compound, system, method, remark, ΔE_mix vs. isostructural 2D MoS2 and 2D MoSe2 [meV atom⁻¹]
MoSSe, sheet, Stillinger-Weber (force field), doubtful: the cell and its end members may not have kept one structure, 13.62
Mo2S3Se, sheet, DFT (LDA), doubtful: the cell and its end members may not have kept one structure, 1.046